Computed values

As replacing Al near the interface between an Al2O3 overlayer and cation-terminated In0.5Ga0.5As(001), 5.8 Å into the amorphous Al2O3 from interface 1, the upper cation-terminated (001) face of In0.5Ga0.5As against Al2O3, at a site bonded to 5 O | HSE (remark: one site in one model; includes a wider rearrangement of the stack; not converged with the cell's size; this method missed its lab check) | effective Hubbard correlation energy U of the defect at charge +1: -2.20 eV